DFT results

compound  theory  remark  energy of the surface-bond-breaking configuration relative to the lowest-energy intact configuration [eV]
adsorbed Ti cluster of size n = 4 on Co(0001)  RPBE  the same calculation in r2SCAN+rVV10 missed its lab check; reactions weren't searched for, so a lower one may exist  0.02
5-atom Cu cluster on clean Si(100), p(2×2) asymmetric-dimer reconstruction  r²SCAN+rVV10  this method missed its lab check; reactions weren't searched for, so a lower one may exist  -0.14
2-atom Ir cluster on α-cristobalite SiO2(101) at 4.9 F nm⁻²  r²SCAN+rVV10  this method missed its lab check; reactions weren't searched for, so a lower one may exist  -0.80
a 4-atom Ni cluster on θ-TaN(0001), with a full layer of NH in the places of the next N  GGA-PBEsol  an idealized termination; the same calculation in r2SCAN+rVV10 missed its lab check; reactions weren't searched for, so a lower one may exist  -0.38
adsorbed Pt cluster of size n = 4 on Al(111)  r²SCAN+rVV10  this method missed its lab check; reactions weren't searched for, so a lower one may exist  -1.97
Ir_2 cluster supported on a MoSe2 monolayer  r²SCAN+rVV10  this method missed its lab check; reactions weren't searched for, so a lower one may exist  -2.92
Ru_3 cluster on a 1T-HfS2 monolayer  r²SCAN+rVV10  this method missed its lab check; reactions weren't searched for, so a lower one may exist  -1.41
3-atom Co cluster on TiN(111) capped by 1 ML O occupying the N sites of the following layer  r²SCAN+rVV10  an idealized termination; this method missed its lab check; reactions weren't searched for, so a lower one may exist  -0.43
2-atom Ta cluster on the bare (001) surface of tetragonal, β-Mo2N-type W2N  GGA-PBEsol  the surface is metastable, as it has a lower form; the same calculation in r2SCAN+rVV10 missed its lab check; reactions weren't searched for, so a lower one may exist  -1.44
a 3-atom Ru cluster on monolayer 1T-SnS2  r²SCAN+rVV10  this method missed its lab check; reactions weren't searched for, so a lower one may exist  -4.92
Cu_3 on H-terminated Ge(100)-(2×1), one H per dimer atom  r²SCAN+rVV10  this method missed its lab check; reactions weren't searched for, so a lower one may exist  -0.76
Rh_3 cluster supported on a MoTe2 monolayer  r²SCAN+rVV10  this method missed its lab check; reactions weren't searched for, so a lower one may exist  -2.26